Calculated properties

rhombohedral La1 Na1 Po2 (R-3m, rhombohedral) | HSE06 | calculated minimum direct band gap: 2.61 eV | calculated energy gap including spin-orbit interaction: 0.96 eV | calculated lowest direct energy gap with spin–orbit effects: 1.94 eV
trigonal Gd1 O6 Rb3 Sb2 (P-3m1, trigonal) | r²SCAN shifted to the HSE06 gap | long-wavelength index of refraction: 1.86 | electronic part of the relative permittivity (εel): 3.46 | RI at 589 nm: 1.91 | long-wavelength birefringence: 0.070 | optical anisotropy Δn (589 nm): 0.087 | Abbe value: 22